{"formula": "gaseous GeH(NMe2)2⁺", "case": "singlet, cation of: bis(dimethylamido)hydridogermanium", "xc": "ωB97X-D3(BJ)", "zero-point vibrational energy [eV]": 4.770}
{"formula": "gaseous CClBrI", "case": "name: bromochloroiodomethyl radical", "xc": "ωB97X-D3(BJ)", "zero-point vibrational energy [eV]": 0.163}
{"formula": "gaseous MoCl2(CO)", "case": "name: carbonyldichloromolybdenum", "xc": "ωB97X-D3(BJ)", "remark": "a ground state's spin is unsure", "zero-point vibrational energy [eV]": 0.258, "lowest harmonic vibrational wavenumber [cm^-1]": 22, "highest normal-mode frequency (harmonic) [cm^-1]": 2156}
{"formula": "gaseous Sn(OMe)2", "case": "name: dimethoxotin", "xc": "ωB97X-D3(BJ)", "zero-point vibrational energy [eV]": 2.262}
{"formula": "gaseous Si(SiH3)F2⁻", "case": "singlet, anion of: difluoro(silyl)silicon", "xc": "ωB97X-D3(BJ)", "zero-point vibrational energy [eV]": 0.773, "lowest harmonic vibrational wavenumber [cm^-1]": 95, "highest normal-mode frequency (harmonic) [cm^-1]": 2104}
{"formula": "gaseous GaCl2(OH)⁺", "case": "doublet, cation of: dichloro(hydroxo)gallium", "xc": "ωB97X-D3(BJ)", "zero-point vibrational energy [eV]": 0.413, "lowest harmonic vibrational wavenumber [cm^-1]": 91, "highest normal-mode frequency (harmonic) [cm^-1]": 3704}
{"formula": "gaseous P(vinyl)", "case": "name: vinylphosphorus", "xc": "ωB97X-D3(BJ)", "zero-point vibrational energy [eV]": 1.156, "lowest harmonic vibrational wavenumber [cm^-1]": 624, "highest normal-mode frequency (harmonic) [cm^-1]": 3278}
{"formula": "gaseous SI2⁺", "case": "doublet, cation of: sulfur diiodide", "xc": "ωB97X-D3(BJ)", "zero-point vibrational energy [eV]": 0.058}
{"formula": "gaseous GaF2Br⁻", "case": "doublet, anion of: bromodifluorogallium", "xc": "ωB97X-D3(BJ)", "zero-point vibrational energy [eV]": 0.114}
{"formula": "gaseous FeBr2⁺", "case": "sextet, cation of: iron dibromide", "xc": "ωB97X-D3(BJ)", "zero-point vibrational energy [eV]": 0.051}
{"formula": "gaseous HN3⁻", "case": "doublet, anion of: hydrazoic acid", "xc": "ωB97X-D3(BJ)", "remark": "the ion is at best metastable", "zero-point vibrational energy [eV]": 0.546}
{"formula": "gaseous AsF4", "case": "name: arsenic tetrafluoride", "xc": "ωB97X-D3(BJ)", "zero-point vibrational energy [eV]": 0.250, "lowest harmonic vibrational wavenumber [cm^-1]": 172, "highest normal-mode frequency (harmonic) [cm^-1]": 766}